Q: What does HSE06 give for a Liᵢ⁰ center in Li₅TiP₃ [P1̄] (36-atom simulation cell) (remark: doubtful)?
A: The net spin moment of the cell is 0.000 μB and the largest spin moment on one atom is 0.000 μB.

Task: estimate the r2SCAN result for a V_As⁰ center (site 2 of 3) in In₃Al₂P₂As₃ [Cm] (30-atom simulation cell) (remark: doubtful).
Answer: net spin moment of the cell 0.334 μB and largest spin moment on one atom 0.034 μB

Q: What does PBEsol give for O substituting for F (1-fold site) in TlAlF4 [P4/mmm] (3.12% O)?
A: The net spin moment of the cell is 1 μB and the largest spin moment on one atom is 0.514 μB.

Q: What does PBE give for a V_Sc⁰ center (site 1 of 2) in Sc₃Al₂N₅ [C2/m] (30-atom simulation cell) (remark: doubtful)?
A: The net spin moment of the cell is 0.157 μB and the largest spin moment on one atom is 0.083 μB.

Q: What does revPBE give for a V_As⁰ center in Al₄P₃As [Amm2] (-1% biaxial strain in the (001) plane, 32-atom supercell)?
A: The net spin moment of the cell is 1 μB and the largest spin moment on one atom is 0.070 μB.

Task: estimate the PBE result for Sb substituting for Te in Cd2SeTe [P3m1] (1 in 9) (remark: doubtful).
Answer: net spin moment of the cell 0.000 μB and largest spin moment on one atom 0.000 μB

Q: What does WC give for a neutral H interstitial in MgO [Fm-3m] (32-atom cell)?
A: The net spin moment of the cell is 1 μB and the largest spin moment on one atom is 0.405 μB.

Task: estimate the B3LYP result for a Fe_In center in zincblende InSb (1 out of 16) (remark: doubtful: the k-mesh, or the interpolation on it, may be too coarse).
Answer: net spin moment of the cell 1 μB and largest spin moment on one atom 3.096 μB

Q: What does r2SCAN give for a V_Fe⁰ center in rhombohedral BiFeO₃ (30-atom simulation cell)?
A: The net spin moment of the cell is 2.002 μB and the largest spin moment on one atom is 3.955 μB.

Q: What does PBEsol give for a neutral In vacancy in AlInN2 [R3m] (28-atom cell)?
A: The net spin moment of the cell is 3 μB and the largest spin moment on one atom is 0.490 μB.

Task: estimate the PBE result for a Mn_Ti⁰ center in MnTiO₃-II (40-atom simulation cell).
Answer: net spin moment of the cell 3 μB and largest spin moment on one atom 4.261 μB

Task: estimate the PBE result for a Hg_Ga center (4-fold site) in InGaO₃ [P1] (1 out of 6).
Answer: net spin moment of the cell 1 μB and largest spin moment on one atom 0.121 μB

Q: What does HSE06+D3(BJ)-ATM give for a Si_Al center in LaYAl₂O₆ [R32] (1 out of 8) (remark: doubtful)?
A: The net spin moment of the cell is 0.250 μB and the largest spin moment on one atom is 0.015 μB.

Task: estimate the PBE+D3(BJ) result for a Ga_Te⁰ center (site 2 of 2) in InGa₃Te₂S₂ [P3m1] (32-atom simulation cell) (remark: doubtful: the moment doesn't fit the electron count, so bands are partly filled on this k-mesh).
Answer: net spin moment of the cell 0.557 μB and largest spin moment on one atom 0.104 μB

Q: What does PBEsol give for a Sr_K center in KNO₃-III (1 out of 7) (remark: doubtful)?
A: The net spin moment of the cell is 0.439 μB and the largest spin moment on one atom is 0.057 μB.

Q: What does PBE give for a V_Sc⁰ center in Sc₂InN₃ [I4/mmm] (30-atom simulation cell) (remark: doubtful: the moment doesn't fit the electron count, so bands are partly filled on this k-mesh)?
A: The net spin moment of the cell is 1.874 μB and the largest spin moment on one atom is 0.138 μB.

Q: What does r2SCAN give for a V_Mg⁰ center in spinel MgAl₂S₄ (28-atom simulation cell)?
A: The net spin moment of the cell is 1.998 μB and the largest spin moment on one atom is 0.294 μB.

Q: What does LAK give for a neutral In-on-As antisite (next to 3 Al and 1 In) in In3GaAlAs5 [Cm] (30-atom cell) (remark: doubtful)?
A: The net spin moment of the cell is 0.444 μB and the largest spin moment on one atom is 0.156 μB.

Q: What does PBEsol give for a V_Cl⁰ center in CdI2-type MgCl₂ (+1% biaxial strain in the (0001) plane, 27-atom supercell)?
A: The net spin moment of the cell is 1 μB and the largest spin moment on one atom is 0.334 μB.

Task: estimate the PBEsol result for a C_N center (next to 1 Si) in ZnSiN₂ [R3m] ((0001) biaxial strain ε∥ = -1.2% (ordered-cell indexing), 7.14% C).
Answer: net spin moment of the cell 0.907 μB and largest spin moment on one atom 0.180 μB

Q: What does r2SCAN give for a Nb_Zr center in t-ZrO₂ (1 out of 8)?
A: The net spin moment of the cell is 1 μB and the largest spin moment on one atom is 0.761 μB.

Task: estimate the r2SCAN+D3(BJ) result for a neutral N vacancy in LiH2N [C2] (32-atom cell).
Answer: net spin moment of the cell 1 μB and largest spin moment on one atom 0.073 μB

Task: estimate the r2SCAN+rVV10 result for a S_Br center in SrHBr [P4/nmm] (1 out of 16).
Answer: net spin moment of the cell 1 μB and largest spin moment on one atom 0.589 μB

Task: estimate the r2SCAN+rVV10 result for Ta substituting for Zr in ZrSn2S6 [P-3m1] (1 in 4) (remark: doubtful: the moment doesn't fit the electron count, so bands are partly filled on this k-mesh).
Answer: net spin moment of the cell 0.778 μB and largest spin moment on one atom 0.281 μB

Q: What does r2SCAN give for a N_O center (site 1 of 5) in In₂PO₅ [P1̄] (1 out of 20)?
A: The net spin moment of the cell is 1 μB and the largest spin moment on one atom is 0.211 μB.

Q: What does LDA give for Au substituting for Hg (next to 1 S and 3 Se) in HgZn2S2Se [P3m1] (1 in 6) (remark: doubtful)?
A: The net spin moment of the cell is 0.092 μB and the largest spin moment on one atom is 0.008 μB.

Task: estimate the r2SCAN result for a V_N⁰ center in willemite-II Si₃N₄ (28-atom simulation cell).
Answer: net spin moment of the cell 1 μB and largest spin moment on one atom 0.103 μB

Task: estimate the optB86b-vdW+U result for a V_Cr⁰ center in CrO₃ [Ama2] (32-atom simulation cell).
Answer: net spin moment of the cell 0.000 μB and largest spin moment on one atom 0.630 μB

Task: estimate the PBE result for a V_Zr⁰ center (site 1 of 2) in HfZr₃O₈ [I4̄2m] (24-atom simulation cell).
Answer: net spin moment of the cell 3.999 μB and largest spin moment on one atom 0.507 μB

Q: What does r2SCAN give for a neutral Si vacancy in Ge5Si [P-3m1] (36-atom cell) (remark: doubtful)?
A: The net spin moment of the cell is 0.375 μB and the largest spin moment on one atom is 0.059 μB.

Task: estimate the AM05 result for a V_Al⁰ center (site 2 of 2) in InGaAl₂O₆ [R3] (40-atom simulation cell).
Answer: net spin moment of the cell 3 μB and largest spin moment on one atom 0.409 μB

Q: What does LDA give for a Cr_Mn⁰ center in MnCr₂S₄ [I4₁/amd] (28-atom simulation cell) (remark: doubtful: the moment doesn't fit the electron count, so bands are partly filled on this k-mesh)?
A: The net spin moment of the cell is 36.46 μB and the largest spin moment on one atom is 3.404 μB.